Calculated properties

Calculations on Cl substituting for Se (next to 3 Cu and 3 Hf) in Cu2HfSe3 [P-1] (1 in 12) with r2SCAN yield a calculated widest gap near the Fermi level of 0.828 eV and a calculated gap between filled and empty levels of 0.000 eV.

Calculations on orthorhombic Zr6N2O(001) [No. 58] (d_slab = 4.9 Å) with LDA yield a density of states within about 0.2 eV of the Fermi level of 0.643 states/eV per atom.

With r2SCAN, we obtain for neutral V_La in AuCu3-type lanthanum tristannide (cell size N_atoms = 32) a density of states within about 0.4 eV of the Fermi level of 0.494 states/eV per atom.

Calculations on tetragonal Ti3GaN(100) [No. 127] (d_slab = 8.5 Å) with PBEsol yield a surface energy of 2.3 J/m2.

Calculations on tetragonal CaFe2Si2 [No. 139] with rMS-RPBEl (remark: doubtful: it includes the strain energy of another functional's geometry) yield a formation energy of -0.3 eV/atom.

Calculations on a two-dimensional structure of rhombohedral Ga2SnI6 [No. 146] (1 ML) with HISS yield a calculated band gap of 3.3 eV.

Calculations on cubic Li2CdGe [No. 225] with r2SCAN yield a lattice constant a of 6.379 Å, a density of 5.091 g/cm³, a mean distance to the nearest neighbour of 2.762 Å and a shortest distance between two atoms of 2.762 Å.

Calculations on Se substituting for P in LaYP2 [R-3m] (12.5% Se) with PBEsol yield a density of states within about 0.4 eV of the Fermi level of 0.167 states/eV per atom.